DFT results

PET-MAD-S 1.6+D3(BJ) (machine-learned potential) predicts that NaAgIn2S4 (space group #12) has a lowest optical phonon at the zone centre (negative if imaginary) of 32.01 cm⁻¹.

PBEsol predicts that Na2SnWO6 (space group #148) has a lowest optical phonon at the zone centre (negative if imaginary) of 70.61 cm⁻¹ and a mean electronic relative permittivity of 4.780.

MACE-MPA-0 (machine-learned potential) gives Ag5BiS4Cl2 (space group #38) a lowest optical phonon at the zone centre (negative if imaginary) of 24.30 cm⁻¹.

LDA gives copper indium disulfide (space group #156) (at the lattice parameters of CuInSe2) a lowest optical phonon at the zone centre (negative if imaginary) of 54.80 cm⁻¹.

r2SCAN predicts that Ba2ZrSnO6 (space group #225) (strained +3.6% in shear between [001] and [110]) has a lowest optical phonon at the zone centre (negative if imaginary) of 69.47 cm⁻¹, a mean electronic relative permittivity of 4.279 and a long-wavelength refractive index (mean over directions) of 2.069.

PET-OMat-S (machine-learned potential) predicts that Ba3NAs (space group #221) ([111] axis strained by +1%, remaining dimensions unchanged) has a lowest optical phonon at the zone centre (negative if imaginary) of -136.3 cm⁻¹.

MACE-MPA-0+D3(BJ) (machine-learned potential) predicts that InGaSSe (space group P3m1) has a lowest optical phonon at the zone centre (negative if imaginary) of 20.00 cm⁻¹.

r2SCAN predicts that wurtzite zinc(II) sulfide (uniaxial strain ∥ [11-20]: +2.4%) has a lowest optical phonon at the zone centre (negative if imaginary) of 71.63 cm⁻¹.